We ran DFT-r2SCAN on Zn3MnS4 (P-43m) and found that its Vzz(Zn) is -0.80 ×10²¹ V/m², its (Vxx − Vyy)/Vzz at the Zn site is 0.01, its absolute value of eQV_zz/h at the zinc nucleus is 2.36 MHz, its max. NQR freq. (Zn) is 0.707 MHz, its Vzz(Mn) is 0.026 ×10²¹ V/m² and its (Vxx − Vyy)/Vzz at the Mn site is 0.00.
We ran r2SCAN+rVV10 on NiGaTe2 (I-42d) and found that its Vzz(Ni) is -1.28 ×10²¹ V/m², its (Vxx − Vyy)/Vzz at the Ni site is 0.00, its absolute value of eQV_zz/h at the nickel nucleus is 5.03 MHz, its max. NQR freq. (Ni) is 2.51 MHz, its Vzz(Ga) is 0.21 ×10²¹ V/m² and its (Vxx − Vyy)/Vzz at the Ga site is 0.00.
When strontium hafnate (SrHfO3) (Imma) is calculated with DFT-r2SCAN, the Vzz(Sr) is -4.47 ×10²¹ V/m², the (Vxx − Vyy)/Vzz at the Sr site is 0.47, the absolute value of eQV_zz/h at the strontium nucleus is 33.0 MHz, the max. NQR freq. (Sr) is 5.40 MHz, the Vzz(Hf) is -3.77 ×10²¹ V/m² and the (Vxx − Vyy)/Vzz at the Hf site is 0.67.
We ran DFT-r2SCAN on Y2W2C3 (C2/m) and found that its Vzz(Y) is -6.76 ×10²¹ V/m², its (Vxx − Vyy)/Vzz at the Y site is 0.15, its Vzz(W) is -22.1 ×10²¹ V/m² and its (Vxx − Vyy)/Vzz at the W site is 0.30.
We ran DFT-r2SCAN on TiRh4Zn2Ge (P4/mmm) and found that its Vzz(Ti) is 0.42 ×10²¹ V/m², its (Vxx − Vyy)/Vzz at the Ti site is 0.00, its absolute value of eQV_zz/h at the titanium nucleus is 2.48 MHz, its max. NQR freq. (Ti) is 0.532 MHz, its Vzz(Rh) is 1.77 ×10²¹ V/m² and its (Vxx − Vyy)/Vzz at the Rh site is 0.94.
When LaHfNi4Al2 (P-6m2) is calculated with DFT-r2SCAN, the Vzz(La) is -17.1 ×10²¹ V/m², the (Vxx − Vyy)/Vzz at the La site is 0.00, the absolute value of eQV_zz/h at the lanthanum nucleus is 85.1 MHz, the max. NQR freq. (La) is 18.2 MHz, the Vzz(Hf) is -12.3 ×10²¹ V/m² and the (Vxx − Vyy)/Vzz at the Hf site is 0.00.
We ran DFT-r2SCAN on Na2NiSeS (Cmc21) and found that its Vzz(S) is -6.20 ×10²¹ V/m², its (Vxx − Vyy)/Vzz at the S site is 0.34, its absolute value of eQV_zz/h at the sulfur nucleus is 10.4 MHz and its max. NQR freq. (S) is 5.30 MHz.
When ZrPtSi3 (P2/m) is calculated with DFT-r2SCAN, the Vzz(Zr) is 1.93 ×10²¹ V/m², the (Vxx − Vyy)/Vzz at the Zr site is 0.67, the absolute value of eQV_zz/h at the zirconium nucleus is 8.19 MHz and the max. NQR freq. (Zr) is 2.29 MHz.
We ran DFT-r2SCAN on TiNi4Rh (P6/mmm) and found that its Vzz(Ti) is -1.20 ×10²¹ V/m², its (Vxx − Vyy)/Vzz at the Ti site is 0.00, its absolute value of eQV_zz/h at the titanium nucleus is 7.16 MHz, its max. NQR freq. (Ti) is 1.53 MHz, its Vzz(Ni) is -1.02 ×10²¹ V/m² and its (Vxx − Vyy)/Vzz at the Ni site is 0.00.
When Gd3PdAl3Ge2 (P-62m) is calculated with DFT-r2SCAN, the Vzz(Gd) is -2.81 ×10²¹ V/m², the (Vxx − Vyy)/Vzz at the Gd site is 0.02, the absolute value of eQV_zz/h at the gadolinium nucleus is 86.4 MHz, the max. NQR freq. (Gd) is 43.2 MHz, the Vzz(Pd) is 0.16 ×10²¹ V/m² and the (Vxx − Vyy)/Vzz at the Pd site is 0.67.
When SrCa3Pd8 (R3m) is calculated with DFT-r2SCAN, the Vzz(Sr) is 0.19 ×10²¹ V/m², the (Vxx − Vyy)/Vzz at the Sr site is 0.00, the absolute value of eQV_zz/h at the strontium nucleus is 1.42 MHz and the max. NQR freq. (Sr) is 0.237 MHz.
When Zr8Fe3Cu (C222) is calculated with DFT-r2SCAN, the Vzz(Cu) is -1.22 ×10²¹ V/m², the (Vxx − Vyy)/Vzz at the Cu site is 0.38, the absolute value of eQV_zz/h at the copper nucleus is 6.48 MHz and the max. NQR freq. (Cu) is 3.31 MHz.
When Zr2FeZn (P4/mmm) is calculated with DFT-r2SCAN, the Vzz(Zr) is 1.01 ×10²¹ V/m², the (Vxx − Vyy)/Vzz at the Zr site is 0.00, the absolute value of eQV_zz/h at the zirconium nucleus is 4.28 MHz, the max. NQR freq. (Zr) is 1.28 MHz, the Vzz(Fe) is 0.29 ×10²¹ V/m² and the (Vxx − Vyy)/Vzz at the Fe site is 0.00.
When Y3IrCu2Al3 (P-62m) is calculated with DFT-r2SCAN, the Vzz(Al) is -2.03 ×10²¹ V/m², the (Vxx − Vyy)/Vzz at the Al site is 0.86, the absolute value of eQV_zz/h at the aluminum nucleus is 7.20 MHz and the max. NQR freq. (Al) is 1.95 MHz.
We ran DFT-r2SCAN on NaCd2ZnF8 (Cmmm) and found that its Vzz(Na) is 1.57 ×10²¹ V/m², its (Vxx − Vyy)/Vzz at the Na site is 0.87, its absolute value of eQV_zz/h at the sodium nucleus is 3.95 MHz, its max. NQR freq. (Na) is 2.21 MHz, its Vzz(Cd) is -6.68 ×10²¹ V/m² and its (Vxx − Vyy)/Vzz at the Cd site is 0.78.
We ran r2SCAN+U on Li2PuTiF8 (I-4) and found that its Vzz(Ti) is 9.31 ×10²¹ V/m², its (Vxx − Vyy)/Vzz at the Ti site is 0.09, its absolute value of eQV_zz/h at the titanium nucleus is 55.6 MHz and its max. NQR freq. (Ti) is 11.9 MHz.
We ran DFT-r2SCAN on Pd5CdP (P4/mmm) and found that its Vzz(Cd) is -0.05 ×10²¹ V/m², its (Vxx − Vyy)/Vzz at the Cd site is 0.00, its Vzz(P) is 0.22 ×10²¹ V/m² and its (Vxx − Vyy)/Vzz at the P site is 0.00.
We ran DFT-r2SCAN on Sc2Pt2In (P4/mbm) and found that its Vzz(Sc) is 3.73 ×10²¹ V/m², its (Vxx − Vyy)/Vzz at the Sc site is 0.11, its absolute value of eQV_zz/h at the scandium nucleus is 19.9 MHz, its max. NQR freq. (Sc) is 4.25 MHz, its Vzz(In) is 10.7 ×10²¹ V/m² and its (Vxx − Vyy)/Vzz at the In site is 0.00.
When LiCuMnCl4 (Imma) is calculated with r2SCAN+U, the Vzz(Li) is 0.046 ×10²¹ V/m², the (Vxx − Vyy)/Vzz at the Li site is 0.49, the absolute value of eQV_zz/h at the lithium nucleus is 0.045 MHz, the max. NQR freq. (Li) is 0.023 MHz, the Vzz(Cu) is -1.49 ×10²¹ V/m² and the (Vxx − Vyy)/Vzz at the Cu site is 0.65.
When LiInAl2Cl8 (P-3m1) is calculated with r2SCAN+rVV10, the Vzz(Li) is 0.037 ×10²¹ V/m², the (Vxx − Vyy)/Vzz at the Li site is 0.00, the absolute value of eQV_zz/h at the lithium nucleus is 0.036 MHz, the max. NQR freq. (Li) is 0.018 MHz, the Vzz(In) is -3.52 ×10²¹ V/m² and the (Vxx − Vyy)/Vzz at the In site is 0.00.
We ran DFT-r2SCAN on Pd2Ag4Au3 (C2/m) and found that its Vzz(Pd) is 1.29 ×10²¹ V/m², its (Vxx − Vyy)/Vzz at the Pd site is 0.67, its absolute value of eQV_zz/h at the palladium nucleus is 20.6 MHz and its max. NQR freq. (Pd) is 5.76 MHz.
When Ho2InGe2 (P4/mbm) is calculated with DFT-r2SCAN, the Vzz(In) is -7.49 ×10²¹ V/m², the (Vxx − Vyy)/Vzz at the In site is 0.00, the absolute value of eQV_zz/h at the indium nucleus is 140 MHz, the max. NQR freq. (In) is 23.3 MHz, the Vzz(Ge) is -11.4 ×10²¹ V/m² and the (Vxx − Vyy)/Vzz at the Ge site is 0.16.
We ran r2SCAN+rVV10 on Ba2SnSbTe5 (Cmc21) and found that its Vzz(Sn) is -6.75 ×10²¹ V/m², its (Vxx − Vyy)/Vzz at the Sn site is 0.88, its Vzz(Sb) is 11.7 ×10²¹ V/m², its (Vxx − Vyy)/Vzz at the Sb site is 0.62, its absolute value of eQV_zz/h at the antimony nucleus is 153 MHz and its max. NQR freq. (Sb) is 43.2 MHz.
When Ba3Fe3TaSi2O14 (P321) is calculated with r2SCAN+U, the Vzz(Ta) is -8.07 ×10²¹ V/m², the (Vxx − Vyy)/Vzz at the Ta site is 0.04, the absolute value of eQV_zz/h at the tantalum nucleus is 619 MHz, the max. NQR freq. (Ta) is 133 MHz, the Vzz(Si) is -2.50 ×10²¹ V/m² and the (Vxx − Vyy)/Vzz at the Si site is 0.01.